Computed values

compound  symmetry  system  functional  remark  result
Fe2CoAl4  I4/mmm  neutral Fe vacancy, 28-atom cell, from the pure elements  HSE06  doubtful: it includes the strain energy of another functional's geometry  ΔEf -0.14 eV
antiferrodistortive SrTiO3  -  titanium-site germanium, sublattice concentration 1/8  HSE06  doubtful: it includes the strain energy of another functional's geometry  substitutional energy 4.79 eV
AgAlO2  -  (100)-cut slab, with a thickness of about 11 Å  r²SCAN  -  IP 5.48 eV
Zr2MoSi2  P4/mbm  silicon-site indium, sublattice concentration 1/12  HSE06  -  density of states within about 0.4 eV of the Fermi energy 0.287 states/eV per atom
Sr2Pt4Zn3Ga  C222  platinum-site manganese (site 1 of 3), sublattice concentration 1/12  r²SCAN  -  substitutional energy 1.48 eV
Ga7P3AsSb3  Cm  neutral Ga vacancy (site 7 of 7), 42-atom cell, from the pure elements  GGA-PBEsol  -  ΔEf 1.97 eV
Ni2In3  P-3m1  (11-20) face, 8.7-Å-thick slab  GGA-PBEsol  -  density of states within about 0.2 eV of the Fermi energy 0.482 states/eV per atom
LaTlSSe  R3m  -  GGA-PBEsol  -  lowest optical phonon frequency at Γ (imaginary shown as negative) 44.75 cm-1
Rb3AuSn4  Pmmn  (100) face, 10.6-Å-thick slab  LDA  -  IP 2.79 eV
Pb5CdSe6  C2/m  (010) face, 6.4-Å-thick slab  HSE06  -  theoretical direct band gap 0.528 eV
GaPOS3  P1  neutral gallium monovacancy, 36-atom host supercell, chemical potentials taken from the elemental phases  SevenNet-0 (machine-learned potential)  -  ΔEf 3.47 eV
Na3NbSe4  I-43m  (001) surface, 18.4 Å film  GGA-PBEsol  -  electron affinity (EA) 4.38 eV